First-principles data

With RPBE ΔSCF on r2SCAN+rVV10 geometries, we obtain for a Si atom (bonded to 3 H and Si; one of 4 alike) of gaseous neopentasilane (Si5H12) (single molecule in vacuum) a Si 2p3/2 core ionization energy (vacuum-level reference, calibrated using one measured peak) of 106.25 eV and a Si 2p3/2 core-level shift with respect to Si bound to 4 H atoms in gaseous SiH4 of -0.85 eV. Calculations on a surface Si atom (bonded to 4 Ni and Si, and to O of the adsorbate; level with the adsorbate-free surface's top heavy atom) beside intact adsorbed H2O2 on pristine (010) facet of Pnma NiSi (smallest lattice constant b) (θ = 0.89 nm⁻²) with RPBE ΔSCF on r2SCAN+rVV10 geometries (remark: its lab check passed, but had no case like this; the thin slab distorts; the surface is metastable, as it has a lower form; at best metastable, as a reacted form is lower) yield a Si 2p3/2 BE (vs. EF, one-point calibration to experiment) of 100.04 eV and a binding energy offset of the silicon 2p3/2 photoemission peak from the substrate's own peak of 0.36 eV. With r2SCAN ΔSCF on r2SCAN+rVV10 geometries, we obtain for a surface Si atom (bonded to 4 Si and Cl; 2.9 Å below the adsorbate-free surface's top heavy atom) beside intact adsorbed imidazole on Si(100)-(2×1) with the dangling bond of every dimer atom saturated by one Cl (θ = 0.85 nm⁻²) (remark: a bond of the surface opens) a Si 2p3/2 binding energy (referenced to the vacuum level of the adsorbate-free surface, calibrated to one measured line) of 105.23 eV, a binding energy offset of the silicon 2p3/2 photoemission peak from the substrate's own peak of 0.31 eV, a ΔBE_initial(Si 2p3/2) vs. substrate peak of 0.28 eV and a ΔBE_final(Si 2p3/2) vs. substrate peak of 0.03 eV. Calculations on a Si atom (bonded to 2 Cl, and to O of the surface) of intact adsorbed SiCl2 on a-SiO2 with OH coverage of 4.1 nm⁻² (θ = 0.69 nm⁻²) with HSE06 ΔSCF on r2SCAN+rVV10 geometries (remark: its lab check passed, but had no case like this; one small patch, and a learned potential made the glass; the surface is metastable, as it has a lower form; at best metastable, as a reacted form is lower) yield a Si 2p3/2 binding energy (referenced to the vacuum level of the adsorbate-free surface, calibrated to one measured line) of 108.00 eV and a binding energy offset of the silicon 2p3/2 photoemission peak from the substrate's own peak of -0.91 eV. With RPBE ΔSCF on r2SCAN+rVV10 geometries, we obtain for a surface Si atom (bonded to Si and 3 Ti, and to C of the adsorbate; 0.1 Å above the adsorbate-free surface's top heavy atom) beside intact adsorbed CO on bare C54-phase TiSi2(001) (θ = 0.64 nm⁻²) (remark: its lab check passed, but had no case like this; the thin slab distorts; the surface is metastable, as it has a lower form) a Si 2p3/2 BE (vs. EF, one-point calibration to experiment) of 99.32 eV and a binding energy offset of the silicon 2p3/2 photoemission peak from the substrate's own peak of 0.25 eV. Calculations on a surface Si atom (bonded to 3 Co and 2 Si, and to O of the adsorbate; level with the adsorbate-free surface's top heavy atom) beside reacted EtCOOH (split into C3H5O (on Co and Si) and OH (on Si)) on CoSi2(111) without adsorbates, its outer trilayer consisting of one Co plane between two Si planes (θ = 0.91 nm⁻²) with r2SCAN ΔSCF on r2SCAN+rVV10 geometries (remark: its lab check passed, but had no case like this; other products may be lower) yield a Si 2p3/2 BE (vs. EF, one-point calibration to experiment) of 99.67 eV, a binding energy offset of the silicon 2p3/2 photoemission peak from the substrate's own peak of 0.29 eV, a ΔBE_initial(Si 2p3/2) vs. substrate peak of 0.14 eV and a ΔBE_final(Si 2p3/2) vs. substrate peak of 0.15 eV. With r2SCAN ΔSCF on r2SCAN+rVV10 geometries, we obtain for a Si atom (in C3H8Si; bonded to 3 C, and to N of the surface) of reacted SiMe3Cl (split into C3H8Si (on N and Si), H (on N) and Cl (on Si)) on clean β-Si3N4(0001) slab (θ = 0.67 nm⁻²) (remark: its lab check passed, but had no case like this; the surface is metastable, as it has a lower form; other products may be lower) a Si 2p3/2 binding energy (referenced to the vacuum level of the adsorbate-free surface, calibrated to one measured line) of 106.12 eV, a binding energy offset of the silicon 2p3/2 photoemission peak from the substrate's own peak of -0.69 eV, a ΔBE_initial(Si 2p3/2) vs. substrate peak of -0.87 eV and a ΔBE_final(Si 2p3/2) vs. substrate peak of 0.18 eV.